Within r2SCAN, strontium zirconium iridium oxide (Sr2ZrIrO6) [Fm-3m, cubic] is found to have a per-atom electron population of the occupied Zr(4d) states of 2.0, a mean energy of the filled zirconium 4d states measured from the Fermi level of -4.94 eV, a per-atom electron population of the occupied Ir(5d) states of 6.6, a mean energy of the filled iridium 5d states measured from the Fermi level of -3.79 eV, a per-atom electron population of the occupied O(2p) states of 5.1 and a mean energy of the filled oxygen 2p states measured from the Fermi level of -4.19 eV.

Within r2SCAN+U+rVV10, WCl4 [P-1] is found to have a per-atom electron population of the occupied W(5d) states of 4.2, a per-atom electron population of the occupied Cl(3p) states of 5.3 and a normalized first moment of the occupied Cl 3p projected density of states about the VBM of -3.14 eV.

Cm2WN4 [Fddd] was studied in r2SCAN, where its Cm 6d electron count per atom (filled states) equals 1.4, its centroid of the occupied Cm 6d PDOS (VBM set to zero) equals -2.75 eV, its Cm 5f electron count per atom (filled states) equals 7.1, its centroid of the occupied Cm 5f PDOS (VBM set to zero) equals -1.77 eV, its per-atom electron population of the occupied W(5d) states equals 3.5 and its normalized first moment of the occupied W 5d projected density of states about the VBM equals -3.77 eV.

Within r2SCAN+U, Cs4Ag3CuF12 [Im-3m] is found to have a per-atom electron population of the occupied F(2p) states of 5.7 and a mean energy of the filled fluorine 2p states measured from the Fermi level of -3.28 eV.

the Sm-Co-Ga compound Sm4Co3Ga16 [P4/mmm, tetragonal] was studied in r2SCAN, where its per-atom electron population of the occupied Ga(4p) states equals 2.0 and its mean energy of the filled gallium 4p states measured from the Fermi level equals -3.34 eV.

rubidium cerium uranium telluride (Rb2CeUTe4) [P2/m, monoclinic] was studied in r2SCAN+rVV10, where its per-atom electron population of the occupied U(5f) states equals 3.2, its normalized first moment of the occupied U 5f projected density of states about the VBM equals -0.18 eV, its per-atom electron population of the occupied Te(5s) states equals 1.7, its normalized first moment of the occupied Te 5s projected density of states about the VBM equals -10.97 eV, its per-atom electron population of the occupied Te(5p) states equals 4.7 and its normalized first moment of the occupied Te 5p projected density of states about the VBM equals -2.62 eV.

the Ba-Ir-Cu-Ga compound BaIrCuGa [R3m, rhombohedral] was studied in r2SCAN, where its per-atom electron population of the occupied Ga(4s) states equals 1.4, its mean energy of the filled gallium 4s states measured from the Fermi level equals -7.02 eV, its per-atom electron population of the occupied Ga(4p) states equals 2.6 and its mean energy of the filled gallium 4p states measured from the Fermi level equals -3.16 eV.

zinc vanadium telluride (ZnV2Te4) [I4_1/amd, tetragonal] was studied in r2SCAN+rVV10, where its per-atom electron population of the occupied Zn(3d) states equals 10, its mean energy of the filled zinc 3d states measured from the Fermi level equals -7.44 eV, its per-atom electron population of the occupied V(3d) states equals 3.8, its mean energy of the filled vanadium 3d states measured from the Fermi level equals -1.53 eV, its per-atom electron population of the occupied Te(5s) states equals 1.8 and its mean energy of the filled tellurium 5s states measured from the Fermi level equals -11.32 eV.

Within r2SCAN, the La-Ag-In compound La6AgIn5 [Cmmm, orthorhombic] is found to have a per-atom electron population of the occupied La(5d) states of 2.1, a mean energy of the filled lanthanum 5d states measured from the Fermi level of -1.68 eV, a per-atom electron population of the occupied La(4f) states of 0.1, a mean energy of the filled lanthanum 4f states measured from the Fermi level of -0.95 eV, a per-atom electron population of the occupied Ag(4d) states of 9.8 and a mean energy of the filled silver 4d states measured from the Fermi level of -4.67 eV.

the Pd-Pt-Sn compound Pd2PtSn4 [C2/m, monoclinic] was studied in r2SCAN, where its per-atom electron population of the occupied Pd(4d) states equals 9.3, its mean energy of the filled palladium 4d states measured from the Fermi level equals -3.58 eV, its per-atom electron population of the occupied Pt(5d) states equals 9.0, its mean energy of the filled platinum 5d states measured from the Fermi level equals -3.80 eV, its per-atom electron population of the occupied Sn(5s) states equals 1.5 and its mean energy of the filled tin 5s states measured from the Fermi level equals -7.36 eV.

Within r2SCAN+rVV10, the Au-Sn-Bi compound AuSn2Bi [R3m, rhombohedral] is found to have a per-atom electron population of the occupied Au(5d) states of 9.6, a mean energy of the filled gold 5d states measured from the Fermi level of -5.02 eV, a per-atom electron population of the occupied Sn(5s) states of 1.7, a mean energy of the filled tin 5s states measured from the Fermi level of -6.88 eV, a per-atom electron population of the occupied Sn(5p) states of 2.5 and a mean energy of the filled tin 5p states measured from the Fermi level of -3.20 eV.

Within r2SCAN, the Pt-Ag-Zn compound PtAg2Zn6 [C2/c, monoclinic] is found to have a per-atom electron population of the occupied Pt(5d) states of 9.4, a mean energy of the filled platinum 5d states measured from the Fermi level of -3.75 eV, a per-atom electron population of the occupied Ag(4d) states of 9.9, a mean energy of the filled silver 4d states measured from the Fermi level of -5.66 eV, a per-atom electron population of the occupied Zn(3d) states of 10 and a mean energy of the filled zinc 3d states measured from the Fermi level of -7.92 eV.